* amorphous indium gallium zinc oxide with an atomic ratio of In:Ga:Zn = 3:2:1, O atom (bonded to 3 In and 1 Zn at 1.99 to 2.20 Å), quenched structure 5, no defects: HSE06 on r2SCAN geometries (remark: such values missed their lab check; a learned potential made the glass) quadrupole coupling C_Q of ¹⁷O -1.94 MHz
* wurtzite ZnO [P63mc], Sb on Zn's site, charge +2, 1 unpaired electron, no free-carrier scattering, 1e20 defects/cm³, 300 K, relaxation-time approximation: r2SCAN + T-matrix and Boltzmann transport (remark: this method missed its lab check on dopants that give free carriers; the defect's scattering is probably a little low; leaves out scattering by the defect's spin or reorientation) phonon frequency (below which 50% of the heat is carried) 3.0 THz, phonon mean free path (below which 50% of the heat is carried) 21 nm
* AlN, pair made of Si on the Al site and a N interstitial, charge +1, spin 1/2, about Cs symmetry, nucleus: Al with 5 N at 1.85 to 2.20 Å, 2.2 Å from the atom with the most spin, mean of 2 alike: DD-PBE0 on HSE06 geometries (remark: the isotropic part lacks core polarization) isotropic ²⁷Al hyperfine coupling a 11.3 MHz, axial ²⁷Al hyperfine coupling b (A∥ = a + 2b) 2.86 MHz
* MoBr4* → MoBr3* + Br* on I-precovered, Si-terminated Mo3Si(110) (5.9 I/nm²), slab area 1.35 × 10⁻¹⁴ cm² per cell: rev-vdW-DF2 Mo-Br distance in the transition state (breaking bond) 3.79 Å, magnitude of the transition state's imaginary frequency (rigid slab) 10 cm-1, net Bader charge on the adsorbate in the transition state -0.33 e, zero-point correction to the forward barrier 0.00 eV
* amorphous In-Ga oxide (In:Ga = 2:1), O atom (bonded to 3 In and 1 Ga at 1.90 to 2.32 Å), defect-free, quenched sample 7: HSE06 on r2SCAN geometries (remark: such values missed their lab check; a learned potential made the glass) quadrupole coupling C_Q of ¹⁷O -2.91 MHz
* reaction Al(C2H5)(EtCp)* → Al(EtCp)* + C2H5* on Al-terminated Ni2Al3(10-11): optB88-vdW//rev-vdW-DF2 (remark: this method puts whole depositions too far uphill; an adsorbate's ring lies on the surface, and has nearly left its metal) reaction energy (each species adsorbed separately) -0.19 eV
* gas-phase reaction of IrCl(CO)2 with CH3CH2I giving the oxidative-addition product Ir(C2H5)ClI(CO)2: CCSD(T)//ωB97X-D3(BJ) (remark: the same calculation in ωB97M-V missed its lab check on transition metals' reaction enthalpies) reaction enthalpy at 298 K -122.9 kJ/mol
* RuSi [#221], shear plane (123), shear direction [11-1], remaining stresses zero: DFT (r2SCAN) strain energy (at 1.4% shear strain) 1.0 meV/atom, strain energy (at 3.5% shear strain) 6.1 meV/atom, strain energy (at 7% shear strain) 25.0 meV/atom, strain energy (at 10.5% shear strain) 55.9 meV/atom